Formula & Symmetry & Case & Method & Remark & Formation energy [eV] \\
\hline
monoclinic silver diphosphide & #14 & neutral point defect Agᵢ, supercell of 24 atoms, under phosphorus-rich conditions & PET-OMat-S (machine-learned potential) & - & 1.9 \\
Bi₃SbSe₂Te₄ & - & neutral point defect Te(Bi) (site 2 of 3) in a sheet, relative to the pure elements, supercell of 20 atoms & DFT (PBEsol) & - & 1.4 \\
CuGaSSe & I212121 & neutral S-on-Se antisite, 32-atom cell, from the pure elements & PET-MAD-S 1.6+D3(BJ) (machine-learned potential) & - & -0.4 \\
CuPt-ordered AsIn₂P & #160 & neutral point defect As(P), relative to the pure elements, supercell of 28 atoms & r2SCAN+rVV10 & doubtful: it includes the strain energy of another functional's geometry & -0.1 \\
tetragonal Al₂Mo & #123 & neutral point defect Va(Mo), 48-atom supercell at +0.75% equibiaxial strain parallel to (001), Mo-rich growth conditions & PET-OMAD-S (machine-learned potential) & - & 1.6 \\
Bi2Sb2Se3Te3 & - & neutral Sb vacancy (next to 1 Se and 5 Te) in a sheet, 20-atom cell, from the pure elements & revTPSS & doubtful: it includes the strain energy of another functional's geometry & 1.7 \\
HfZrSe4 & P-3m1 & neutral Cu interstitial, 24-atom cell, from the pure elements & PBE+D3(BJ) & - & 0.3 \\
L12 TiZn3 & Pm-3m & neutral Ti-on-Zn antisite, 32-atom cell, Ti-rich & RPBE & doubtful: it includes the strain energy of another functional's geometry & 0.3 \\
LiAlSe2 & R-3m & neutral Se vacancy, 28-atom cell, from the pure elements & MS2 & doubtful: it includes the strain energy of another functional's geometry & 3.5 \\
As₄S₃Se₃ & - & neutral point defect Va(S) (site 2 of 3) in a sheet, relative to the pure elements, supercell of 30 atoms & PET-OMAD-S (machine-learned potential) & - & 1.3 \\
R8 germanium & - & neutral point defect Va(Ge) (site 1 of 2), relative to the pure elements, supercell of 32 atoms & DFT (r2SCAN) & doubtful: it includes the strain energy of another functional's geometry & 2.0 \\
SiGe5N8 & Pm & neutral Ge vacancy (site 2 of 5), 28-atom cell, from the pure elements & DFT (LDA) & doubtful: it includes the strain energy of another functional's geometry & 9.9 \\
cubic AsCl₃Sr₃ & #221 & neutral point defect Clᵢ, relative to the pure elements, supercell of 28 atoms & DFT (PBEsol) & - & -1.1 \\
orthorhombic titanium monosilicide & #65 & neutral point defect Si(Ti), supercell of 32 atoms, under titanium-rich conditions & BLYP & doubtful: it includes the strain energy of another functional's geometry & 2.3 \\
permingeatite (Cu₃SbSe₄) & - & neutral point defect Sb(Cu) (site 1 of 2), relative to the pure elements, supercell of 32 atoms & DFT (PBEsol) & - & 1.7 \\
orthorhombic CuIInP & #24 & neutral point defect Va(Cu), relative to the pure elements, supercell of 32 atoms & PET-OMat-S+D3(BJ) (machine-learned potential) & - & 0.4 \\
rhombohedral C₂SiTa & #160 & neutral point defect Si(Ta), relative to the pure elements, supercell of 28 atoms & PET-OMAD-S (machine-learned potential) & - & 0.0 \\
monoclinic Ge₆Si & #12 & neutral point defect Va(Si), supercell of 56 atoms, under silicon-rich conditions & DFT (PBE) & doubtful & 1.8 \\
trigonal S₂Se₂TiZr & #164 & neutral point defect Va(Ti), relative to the pure elements, supercell of 24 atoms & DFT (LDA) & doubtful: it includes the strain energy of another functional's geometry & 7.2 \\
hexagonal Al₂SSe & #187 & neutral point defect Va(Se), relative to the pure elements, supercell of 32 atoms & PET-OMat-S+D3(BJ) (machine-learned potential) & - & 3.1 \\
tetragonal Hf₂IPSi₂ & #99 & neutral point defect Va(Hf) (next to 4 P and 4 Si), relative to the pure elements, supercell of 24 atoms & DFT (PBE) & - & 5.1 \\
orthorhombic OsB2 & Pmmn & neutral B vacancy, 24-atom cell, B-rich & DFT (PBE) & - & 0.9 \\
Ge9Si5 & Cm & neutral Si-on-Ge antisite (site 7 of 9), 42-atom cell, Ge-rich & DFT (r2SCAN) & doubtful: it includes the strain energy of another functional's geometry & -0.1 \\
trigonal MoS₂Se₂Sn & #156 & neutral point defect S(Mo) (site 1 of 2), relative to the pure elements, supercell of 36 atoms & DFT (LDA) & doubtful: it includes the strain energy of another functional's geometry & 4.0 \\
C15 TaV₂ & - & neutral point defect Va(Ta), supercell of 24 atoms, under tantalum-rich conditions & DFT (PBE) & - & 5.4 \\
SnCSi6 & P-42m & neutral C vacancy, 32-atom cell, from the pure elements & PET-OMat-S (machine-learned potential) & - & 0.3 \\
trigonal NbS₂Se₂W & #156 & neutral point defect Va(W), relative to the pure elements, supercell of 24 atoms & DFT (PBE) & doubtful: it includes the strain energy of another functional's geometry & 4.9 \\
trigonal CNNbV & #156 & neutral point defect Va(Nb), 36-atom supercell at -1.5% equibiaxial strain parallel to (0001), pure elements as reservoirs & SevenNet-l3i5 (machine-learned potential) & - & 2.0 \\
trigonal As₂Ga₃Sb & #156 & neutral point defect Va(As) (site 1 of 4), relative to the pure elements, supercell of 48 atoms & DFT (PBEsol) & doubtful & 2.6 \\
LuAu2In & Fm-3m & neutral Lu-on-In antisite, 32-atom cell, from the pure elements & DFT (PBE) & - & -0.9 \\
rock-salt hafnium mononitride & - & neutral point defect Va(N), supercell of 32 atoms, under hafnium-rich conditions & SevenNet-l3i5 (machine-learned potential) & - & -0.7 \\
Cd3SSe2 & Cm & neutral Cd vacancy (site 1 of 6), 36-atom cell, from the pure elements & DFT (PBEsol) & doubtful & 3.4 \\